* adsorbed atomic Si on Mo/Si-terminated MoSi2(103) (C11b phase), ideal truncation of the bulk crystal: RPBE (remark: not checked against measurements; this ideal face wouldn't be stable in equilibrium; may not be converged with the cell's size) E_f^eff at 300 °C (relative to stoichiometric bulk) -0.14 eV